Calculated properties

## Cr2RuO6 (Cmmm, orthorhombic)
DFT-PBE results
shear modulus: 110 GPa
Young's modulus: 284 GPa